DFT results

formula	symmetry	case	functional	remark	surface formation energy [J m-2]
polar orthorhombic HfO₂	Pca2₁, #29	(110) facet, film 7.2 angstroms in thickness	PET-OMAD-S+D3(BJ) (machine-learned potential)	-	2.07
monoclinic Zr₈C₃N₂	C2/m, #12	(110) facet, film 16.7 angstroms in thickness	PET-OMat-S (machine-learned potential)	-	1.68
Rh2Ga2Ge	P-3m1	(10-10) surface, 10.7 Å film	HSE	doubtful: it includes the strain energy of another functional's geometry	1.52
tetragonal SrIr₂SnSb	P4/nmm, #129	(100) facet, film 4.4 angstroms in thickness	r2SCAN+SOC	doubtful: it includes the strain energy of another functional's geometry	0.86
monoclinic HgZn₄SeTe₄	Cm, #8	(010) facet, film 6.4 angstroms in thickness	PET-MAD-S 1.6 (machine-learned potential)	-	0.33
Mg3AuZn2	P4/mmm	(110) surface, 7.0 Å film	HSE	doubtful: it includes the strain energy of another functional's geometry	0.76
orthorhombic Ca₂CdSb₂	Pnma, #62	(010) facet, film 9.2 angstroms in thickness	SG4	doubtful: it includes the strain energy of another functional's geometry	0.84
tetragonal Sc₃Ir₂Cu	P4/mmm, #123	(110) facet, film 8.9 angstroms in thickness	BEEF-vdW	doubtful: it includes the strain energy of another functional's geometry	1.54
TiCoAl	Cmcm	(001) surface, 10.0 Å film	r²SCAN	-	2.15
monoclinic TaW₂Mo₈	C2/m, #12	(110) facet, film 8.3 angstroms in thickness	HSE12s	doubtful: it includes the strain energy of another functional's geometry	3.71
KLiO	Cmce	(010) surface, 9.5 Å film	GAM	doubtful: it includes the strain energy of another functional's geometry	0.79
rhombohedral KHS	R3m, #160	(11-20) facet, film 12.3 angstroms in thickness	DFT-LDA	doubtful: it includes the strain energy of another functional's geometry	0.27